Simulation summary

According to PBEsol ΔSCF on r2SCAN geometries, an O atom (bonded to 2 Mo at 2.15 to 2.27 Å and 2 Hf at 2.17 to 2.21 Å; 1.6 Å into the monoclinic HfO2(010) from the electrode's outer plane) in a stack of monoclinic HfO2(010) between Mo(110) electrodes (remark: atoms' shifts narrowly missed their lab check; one small model of the interface; the shift's zero is unsure by a few tenths of an eV) has an O 1s core-level shift with respect to the mean binding energy 3–5.5 Å from the metal in m-HfO2(010) of -0.18 eV, an O 1s initial-state shift with respect to the average binding energy in monoclinic HfO2(010) at 3–5.5 Å from the metal of 0.57 eV and a final-state (screening) contribution to the O 1s binding energy shift with respect to the average in monoclinic HfO2(010) at 3–5.5 Å from the metal of -0.75 eV.

According to DFT-PBEsol, niobium at the Σ7 (21-30)[0001] symmetric tilt grain boundary in hcp ruthenium (1 solute atom per 0.61 nm²) (remark: the same calculation in r2SCAN missed its lab check) has a lowest segregation energy, referenced to a substitutional site in bulk Ru (negative values favour segregation) of -1.22 eV.

According to DD-RSH-CAM, Hf on Mg's site in rutile MgF2 (space group P42/mnm) has a PL band width W(300 K) for hole capture by the +1 state of 0.87 eV.

At the r2SCAN+rVV10 level, PH3 adsorbate on hexagonal La2O3(0001) bearing 10.0 OH per nm² from hydroxylation (molecular adsorption, coverage 0.83 nm⁻²) (remark: one of several forms of this termination; the surface is metastable, as it has a lower form; a bond of the surface opens) shows a minimum P-La distance between adsorbate P and surface La of 3.36 angstrom and a largest change in d(P–H) from the free to the adsorbed molecule of -0.005 angstrom.